wurtzite AlN with B on 8.33% of the cation sites, with the dopants confined to every second basal plane (stress-free, Al44B4N48 cell) was studied in r²SCAN (remark: not checked against measurements), where its lattice constant a equals 3.066 Å and its cell parameter c equals 4.910 Å.
layered hexagonal (held flat) Al0.67Sc0.33N with Ga on 16.7% of the cation sites (clamped to the wurtzite phase's (0001) plane at -2% biaxial strain, one quasi-random Al24Sc16Ga8N48 cell) was studied in LDA (remark: not checked against measurements), where its lattice constant a equals 3.184 Å and its cell parameter c equals 4.607 Å.